When chalcopyrite InGaP2 [I-42d] (gap: HSE06, wavelength: 1550, thickness: 500) is calculated with PBE with spin-orbit coupling, by independent particles and with the shift to HSE06's gap, the ion-clamped dielectric constant (independent-particle approximation, SOC included) is 9.40.